Simulation summary

* reactant complex (RC) for the ligand-exchange reaction Al(CH3)2Cl + Zn(C2H5)2 → Al(C2H5)(CH3)Cl + Zn(C2H5)(CH3) in the gas phase, multiplicity = 1: PW6B95-D3(BJ)//ωB97X-D3(BJ) (remark: not checked against measurements) enthalpy at 298 K relative to the separated reactants -66.5 kJ/mol
* reactant complex of the gas-phase reaction CoCp(CO) + Si(CH3)(OSiH3)3 → Co(Si(OSiH3)3)(CH3)Cp(CO), triplet; second reactant: a molecular model of a methyl; surface modeled: a low-k organosilicate: ωB97M-V//ωB97X-D3(BJ) (remark: not checked against measurements) enthalpy at 298 K relative to the separated reactants -38.0 kJ/mol
* product adduct in the gas-phase ligand-exchange reaction of MoO2I2 with SiH(CH3)3 to give MoH(O)2I and SiI(CH3)3, multiplicity = 1: PBE0-D3(BJ)//ωB97X-D3(BJ) (remark: not checked against measurements) enthalpy at 298 K relative to the separated reactants 8.8 kJ/mol
* product complex that precedes separation into MoHCl4 and SiCl(NH2)3 in the vapor-phase MoCl5 + SiH(NH2)3 reaction, doublet; second reactant: a molecular model of a hydride on nitride; surface modeled: silicon nitride: r2SCAN-D4//ωB97X-D3(BJ) (remark: not checked against measurements) enthalpy at 298 K relative to the separated reactants -128.5 kJ/mol
* reaction intermediate (MoO2Cl2 + NH3 → Mo(NH2O)(OH)Cl2, addition, gas phase), singlet, whose only reacting bonds are the old H-N and the new N-O: PBE0-D3(BJ)//ωB97X-D3(BJ) (remark: not checked against measurements) enthalpy at 298 K relative to the separated reactants 249.6 kJ/mol
* product complex of the gas-phase protolysis Co(acac)2 + HCl → Co(acac)Cl + Hacac, quartet; Hacac: acetylacetone (enol), acac: acetylacetonate: PW6B95-D3(BJ)//ωB97X-D3(BJ) (remark: not checked against measurements) enthalpy at 298 K relative to the separated reactants -52.1 kJ/mol
* the reactant complex of the gas-phase oxidative addition Rh(acac)(CO) + HCl → RhH(acac)Cl(CO), singlet; acac: acetylacetonate: r2SCAN-D4//ωB97X-D3(BJ) (remark: not checked against measurements) enthalpy at 298 K relative to the separated reactants -83.5 kJ/mol
* exit-channel complex of the gas-phase MoBr4 + CH3 → MoBr3 + CH3Br abstraction, quartet state: PBE0-D3(BJ)//ωB97X-D3(BJ) (remark: not checked against measurements) enthalpy at 298 K relative to the separated reactants -47.1 kJ/mol
* product complex of the gas-phase protolysis Ir(Me-amd)(CO)2 + N2H4 → Ir(NH2NH)(CO)2 + HMe-amd, singlet; HMe-amd: N,N'-dimethylacetamidine, Me-amd: N,N'-dimethylacetamidinate: PW6B95-D3(BJ)//ωB97X-D3(BJ) (remark: not checked against measurements) enthalpy at 298 K relative to the separated reactants -18.2 kJ/mol
* reactant complex of the gas-phase protolysis Si(CH3)3(N(CH3)2) + HCOOH → Si(CH3)2(N(CH3)2)(OCHO) + CH4, multiplicity = 1: PBE0-D3(BJ)//ωB97X-D3(BJ) (remark: not checked against measurements) enthalpy at 298 K relative to the separated reactants -52.5 kJ/mol
* precursor complex for gas-phase conversion of HCl and Si(NH2)4 into NH3 and SiCl(NH2)3, singlet; second reactant: a molecular model of an amino group; surface modeled: silicon nitride: PBE0-D3(BJ)//ωB97X-D3(BJ) (remark: not checked against measurements) enthalpy at 298 K relative to the separated reactants -46.8 kJ/mol
* reactant complex of the gas-phase reaction HfCpCl3 + SiF(OSiH3)3 → HfCpCl2F + SiCl(OSiH3)3, singlet; second reactant: a molecular model of a fluoride; surface modeled: silica: r2SCAN-D4//ωB97X-D3(BJ) (remark: not checked against measurements) enthalpy at 298 K relative to the separated reactants -23.4 kJ/mol
* reactant complex (RC) for the ligand-exchange reaction RhCl(CO)2 + BH3 → RhH(CO)2 + BH2Cl in the gas phase, multiplicity = 1: PBE0-D3(BJ)//ωB97X-D3(BJ) (remark: not checked against measurements) enthalpy at 298 K relative to the separated reactants -94.8 kJ/mol
* product complex of the gas-phase ligand exchange Ir(acac)(CO)2 + BH3 → IrH(CO)2 + BH2OC(CH3)(CHC(CH3)(O)), singlet; acac: acetylacetonate: PW6B95-D3(BJ)//ωB97X-D3(BJ) (remark: not checked against measurements) enthalpy at 298 K relative to the separated reactants -115.0 kJ/mol
* reactant complex of the gas-phase reaction Hf(CH3O)(MeCp)2(CH3) + Si(OH)(NH2)3 → Hf(OSi(NH2)3)(CH3O)(MeCp)2 + CH4, singlet; second reactant: a molecular model of a silanol on nitride; surface modeled: silicon nitride: ωB97M-V//ωB97X-D3(BJ) (remark: not checked against measurements) enthalpy at 298 K relative to the separated reactants -40.7 kJ/mol
* product adduct in the gas-phase ligand-exchange reaction of RhCl(PF3)2 with AlI3 to give RhI(PF3)2 and AlClI2, multiplicity = 1: r2SCAN-D4//ωB97X-D3(BJ) (remark: not checked against measurements) enthalpy at 298 K relative to the separated reactants -202.9 kJ/mol
* intermediate of the gas-phase reaction HfCpCl3 + HOSiH2OSiH2OH → Hf(OSiH2OSiH2OH)Cl3 + CpH, singlet, whose only reacting bonds are the old Hf-C and the old H-O and the new Hf-O and the new H-C; path: direct proton transfer from the second OH; second reactant: a molecular model of a pair of neighbouring silanols; surface modeled: silica: PW6B95-D3(BJ)//ωB97X-D3(BJ) (remark: not checked against measurements) enthalpy at 298 K relative to the separated reactants -74.0 kJ/mol
* reactant complex of the gas-phase reaction Al(CH3CH(CH3)O)(CH3)2 + Si(O)(OSiH3)3 → Al(CH3CH(CH2)O)(CH3)2 + Si(OH)(OSiH3)3, doublet; second reactant: a molecular model of a non-bridging oxygen, which is an Si-O radical; surface modeled: silica: PBE0-D3(BJ)//ωB97X-D3(BJ) (remark: not checked against measurements) enthalpy at 298 K relative to the separated reactants -278.7 kJ/mol
* intermediate of the gas-phase ligand exchange RhCp(CO)2 + Al(CH3)3 → Rh(CH3)(CO)2 + Al(CH3)2Cp, singlet, not on the pathway, new bonds present alongside those to be cleaved: ωB97M-V//ωB97X-D3(BJ) (remark: not checked against measurements) enthalpy at 298 K relative to the separated reactants 18.8 kJ/mol
* product complex that precedes separation into CH2C(O)OH and Si(OH)(OSiH3)3 in the vapor-phase CH3C(O)OH + Si(O)(OSiH3)3 reaction, doublet; second reactant: a molecular model of a non-bridging oxygen, which is an Si-O radical; surface modeled: silica: PW6B95-D3(BJ)//ωB97X-D3(BJ) (remark: not checked against measurements) enthalpy at 298 K relative to the separated reactants -136.6 kJ/mol
* ligand-transfer intermediate in the gas-phase reaction TiBr4 + AlI3 → TiBr3I + AlBrI2, S = 0, new bonds formed and old bonds not yet broken: PW6B95-D3(BJ)//ωB97X-D3(BJ) (remark: not checked against measurements) enthalpy at 298 K relative to the separated reactants -53.2 kJ/mol
* pre-reaction complex of the gas-phase protolysis InCl3 + CH3OH → In(CH3O)Cl2 + HCl, multiplicity = 1: r2SCAN-D4//ωB97X-D3(BJ) (remark: not checked against measurements) enthalpy at 298 K relative to the separated reactants -91.8 kJ/mol
* exit-channel complex of the gas-phase MoO2F2 + SiH3 → MoO2F + SiH3F abstraction, S = 1/2: PW6B95-D3(BJ)//ωB97X-D3(BJ) (remark: not checked against measurements) enthalpy at 298 K relative to the separated reactants -126.8 kJ/mol
* reactant complex (RC) of the oxidative addition Rh(CH2CHCH2)(CO)(g) + CH3CH2I(g) → Rh(CH2CHCH2)(C2H5)I(CO)(g), multiplicity = 1: ωB97M-V//ωB97X-D3(BJ) (remark: not checked against measurements) enthalpy at 298 K relative to the separated reactants -100.6 kJ/mol
* pre-reaction complex of the gas-phase protolysis SnCl2 + CH3OH → Sn(CH3O)Cl + HCl, multiplicity = 1: ωB97M-V//ωB97X-D3(BJ) (remark: not checked against measurements) enthalpy at 298 K relative to the separated reactants -74.0 kJ/mol
* reactant complex of the gas-phase oxidative addition MoCp2 + SiH4 → MoH(SiH3)Cp2, spin multiplicity 3: ωB97M-V//ωB97X-D3(BJ) (remark: not checked against measurements) enthalpy at 298 K relative to the separated reactants -9.3 kJ/mol
* reactant complex of the gas-phase insertion Si(CH3)3(N(CH3)2) + SiCl2 → CH3N(CH3)Si(CH3)2SiCl2CH3, multiplicity = 1: PW6B95-D3(BJ)//ωB97X-D3(BJ) (remark: not checked against measurements) enthalpy at 298 K relative to the separated reactants -100.5 kJ/mol
* reactant complex (Mo(CO)5 + Si(OH)(CH3)(OSiH3)2 → MoH(OSi(CH3)(OSiH3)2)(CO)5, gas phase), singlet; second reactant: a molecular model of a silanol beside a methyl; surface modeled: a low-k organosilicate: r2SCAN-D4//ωB97X-D3(BJ) (remark: not checked against measurements) enthalpy at 298 K relative to the separated reactants -92.0 kJ/mol
* product complex of the gas-phase ligand exchange Rh(C2H4)2(acac) + Al(CH3)3 → Rh(C2H4)2(CH3) + Al(acac)(CH3)2, singlet; acac: acetylacetonate: PBE0-D3(BJ)//ωB97X-D3(BJ) (remark: not checked against measurements) enthalpy at 298 K relative to the separated reactants -143.7 kJ/mol
* reactant complex of the gas-phase ligand exchange Ir(CH2CHCHCH2)Cp + AlH3 → IrH(CH2CHCHCH2) + AlH2Cp, multiplicity = 1: ωB97M-V//ωB97X-D3(BJ) (remark: not checked against measurements) enthalpy at 298 K relative to the separated reactants -85.5 kJ/mol
* product complex of the gas-phase ligand exchange Rh(acac)(cod) + Zn(C2H5)2 → Rh(C2H5)(cod) + Zn(C2H5)(acac), singlet; acac: acetylacetonate, cod: 1,5-cyclooctadiene: PW6B95-D3(BJ)//ωB97X-D3(BJ) (remark: not checked against measurements) enthalpy at 298 K relative to the separated reactants -73.9 kJ/mol
* complex formed between Si(CH3)3(OCH3) and SiF(OH)(OSiH3)2 before they react in the gas phase to yield Si(CH3)3(OSiF(OSiH3)2) and CH3OH, singlet; second reactant: a molecular model of a silanol beside a fluoride; surface modeled: silica: PBE0-D3(BJ)//ωB97X-D3(BJ) (remark: not checked against measurements) enthalpy at 298 K relative to the separated reactants -42.8 kJ/mol